Computed values

gaseous Ti(NMe2)4(PH3) was studied in PBE0-D3(BJ), where its shortest Ti-N distance, centre to ligand equals 1.888 Å, its largest Ti-N separation between central Ti and a ligand N equals 1.916 Å, its Ti-P bond distance, center to ligand equals 3.994 Å, its q_IAO of the central Ti equals 1.32 e and its QTAIM charge on the central Ti equals 2.12 e.
Within ωB97X-D3(BJ), gaseous Ti(NEtMe)3⁺ (singlet, rearranged, cation of: tris(ethylmethylamido)titanium) is found to have a Ti-N distance (min.) of 1.839 Å.
gaseous Ti(NMe2)3(hmds) (hmds: bis(trimethylsilyl)amido) was studied in PBE0-D3(BJ), where its shortest Ti-N distance, centre to ligand equals 1.897 Å, its largest Ti-N separation between central Ti and a ligand N equals 1.937 Å, its q_IAO of the central Ti equals 1.34 e and its QTAIM charge on the central Ti equals 2.13 e.